DFT results

Q: What does HSE06+D3 give for triclinic AgRe8Te8Se8Cl31 in No. 1?
A: The E_form is -0.64 eV/atom.

Q: What does r²SCANh give for triclinic Cu15Cd8InSi8Te8S24 in No. 1?
A: The E_form is -0.54 eV/atom.

Task: estimate the r²SCAN+rVV10 result for tetragonal ThOs2P2 in No. 129.
Answer: net spin moment 0.00 Bohr magnetons per atom

Task: estimate the r²SCAN+rVV10 result for monoclinic CaSb3S3Br5 in No. 6.
Answer: crystallographic density Dx 4.53 g/cc, energy above the convex hull of competing phases 60 meV per atom and cohesive energy per atom 3.15 eV/atom